Crystal & System & Method & Remark & ΔG(separated reactants → reactant complex) at 25 °C [kJ/mol] & Second-intermediate free energy referenced to the free reactants (bond not yet broken, entering group other than water bonded to the metal, 25 °C) [kJ/mol] & Free energy of the third transition state (Al-O bond breaking with hydrogen transfer) with respect to the isolated reactants at 25 °C [kJ/mol] \\
\hline
Al-O bond breaking by H$_2$O$_2$(aq), without O-O scission, in Al$_2$O$_3$ modeled as an Al(OH)$_2$(H$_2$O)-OAl(OH)$_2$(H$_2$O) cluster & plus 3 explicit H2O, etchant conc. 1 M, route beginning with attachment of the incoming group to the metal & LC-ωPBE-D3(BJ)/SMD//B3LYP-D4 & this method missed its lab check; includes the metal's uptake of water; the metal may hold too few waters; forms with a further bridge, which can be much lower, were left out & -11.9 & -5.3 & 38.7 \\